{"compound": "copper tantalum telluride (Cu3TaTe4)", "space_group": "P-43m", "method": "DFT-HSE06", "calculated bandgap energy [eV]": 1.73}
{"compound": "AgGaGe2O6", "space_group": "C2/c", "method": "DFT-r2SCAN", "bulk modulus B_0 [GPa]": 124}
{"compound": "copper(I) perrhenate (CuReO4)", "space_group": "P-3", "method": "r2SCAN+U+rVV10", "energy of exfoliation [meV/Å^2]": 20.7, "exfoliation energy without dispersion correction [meV/Å^2]": 1.9}
{"compound": "Ti3H", "space_group": "P-3m1", "system": "(0001) surface", "method": "DFT-r2SCAN", "work function φ [eV]": 4.59}
{"compound": "GaClF2", "space_group": "P4/ncc", "method": "optB86b-vdW", "enthalpy of formation [eV per atom]": -2.12}
{"compound": "Sr3LaAl8Th4O24", "space_group": "R32", "method": "r2SCAN+U", "cell volume per atom [Å^3/atom]": 10.8}
{"compound": "(-1 1 1) Mg5Ta4O15 surface", "space_group": "P1", "method": "DFT-r2SCAN", "γ_surf [J/m²]": 1.39}
{"compound": "(10-12) ordered Ge0.25Si0.75C surface", "space_group": "P6_3mc", "method": "r2SCAN+rVV10", "remark": "may be polar", "γ_surf [J/m²]": 3.34}